First-principles data

compound; space group; system; theory; result
ordered NpAs0.5P0.5; P4/mmm; -; r²SCAN; "density of states N(E) averaged over approximately EF ± 0.4 eV 0.961 states/eV per atom; spin polarisation of the electronic states near the Fermi level 90.19 %; maximum atom-resolved spin moment 3.716 Bohr magnetons; ΔE_mix vs. Pm-3m NpAs and Pm-3m NpP 12.47 meV/atom"
Re2SSeTe2; P-1; sheet, 3 layers; r²SCAN; VBM depth below vacuum 5.0 eV
ordered Hf0.25Ti0.75S2; R-3m; -; PBEsol; ΘD (elastic) 342.8 K
β-BaZrF6; -; -; G0W0+BSE; "Eb^exc of the direct-exciton ground state 2.439 eV; lowest bright exciton energy 8.471 eV; index of refraction at 589 nm (excitons included) 1.565"